formula & symmetry & system & method & remark & result \\
\hline
tetragonal BaCaTa$_2$O$_6$ & P4/mmm, no. 123 & V$_\text{O}$[0] (2-fold site), relative to the pure elements, supercell of 30 atoms & r2SCAN & doubtful: a label or description may not fit the structure that was computed & energy of formation 5.36 eV \\
ThCuAsO & P4/nmm & - & r2SCAN & - & enthalpy of formation -2.14 eV atom⁻¹ \\
K$_2$CdGeSe$_4$ & - & (100) film, thickness: approx. 8 Å, indexing: ordered cell & PBEsol & - & IP 5.45 eV \\
triclinic BaZn$_2$B$_2$O$_6$ & P$\bar{1}$, no. 2 & Ga$_\text{Zn}$, substituted fraction x = 1/6 & AK13 & - & calculated max. energy gap near E$_F$ 4.559 eV; calculated HOMO-LUMO gap 0.000 eV \\